{"compound": "AlCTaZr", "space_group": "P63mc, hexagonal", "method": "GGA-PBEsol", "mean density of states in a window of roughly ±0.2 eV centred on E_F [states/eV per atom]": 0.318, "polycrystalline shear modulus in the Voigt-Reuss-Hill approximation [GPa]": 117.8, "modulus of elasticity (Hill average) [GPa]": 286.5, "C11 [GPa]": 326.8, "C12 [GPa]": 85.37, "C13 [GPa]": 103.7}
{"compound": "Ni4AgIn", "space_group": "Cmmm", "method": "LDA (VWN)", "mean density of states in a window of roughly ±0.2 eV centred on E_F [states/eV per atom]": 1.233}
{"compound": "Ba3NPt", "space_group": "Pm-3m, cubic", "method": "GGA-PBEsol", "mean density of states in a window of roughly ±0.2 eV centred on E_F [states/eV per atom]": 0.592, "polycrystalline shear modulus in the Voigt-Reuss-Hill approximation [GPa]": 16.89, "modulus of elasticity (Hill average) [GPa]": 44.50, "C11 [GPa]": 76.78, "C12 [GPa]": 22.47, "C44 [GPa]": 12.17}
{"compound": "Hf7Ir", "space_group": "I4/mmm, tetragonal", "method": "HSE", "mean density of states in a window of roughly ±0.2 eV centred on E_F [states/eV per atom]": 0.998}
{"compound": "PtGe (platinum monogermanide)", "space_group": "P3m1, trigonal", "system": "at the lattice parameters of SnGe", "method": "DFT-LDA", "mean density of states in a window of roughly ±0.2 eV centred on E_F [states/eV per atom]": 0.863}
{"compound": "stannite Ag2CoS4Sn", "method": "DFT-LDA", "remark": "not the ground state", "mean density of states in a window of roughly ±0.2 eV centred on E_F [states/eV per atom]": 0.524, "spin polarization ratio near the Fermi energy [%]": -85.60, "highest spin magnetic moment among all atomic sites [μB]": 2.139}
{"compound": "CuW4", "space_group": "I4/mmm, tetragonal", "method": "LDA (VWN)", "mean density of states in a window of roughly ±0.2 eV centred on E_F [states/eV per atom]": 0.873}
{"compound": "AuMgBi", "space_group": "R-3m", "method": "MS-PBEl", "mean density of states in a window of roughly ±0.2 eV centred on E_F [states/eV per atom]": 0.405}
{"compound": "Ag2Cu", "space_group": "P4/nmm, tetragonal", "method": "HSEsol", "mean density of states in a window of roughly ±0.2 eV centred on E_F [states/eV per atom]": 0.220}
{"compound": "AuIn2", "space_group": "Fm-3m", "method": "DFT-LDA", "mean density of states in a window of roughly ±0.2 eV centred on E_F [states/eV per atom]": 0.341, "average electron speed at the Fermi level [10⁵ m/s]": 11.68}
{"compound": "AuScSn", "space_group": "P63mc, hexagonal", "method": "optPBE-vdW", "mean density of states in a window of roughly ±0.2 eV centred on E_F [states/eV per atom]": 0.258}
{"compound": "ZrNi6Al", "space_group": "P4/mmm", "system": "-1.5% biaxial strain in the (110) plane", "method": "HSE", "mean density of states in a window of roughly ±0.2 eV centred on E_F [states/eV per atom]": 0.431, "elastic strain energy [meV per atom]": 5.642, "avg. in-plane stress (+ = tension) [GPa]": -5.157}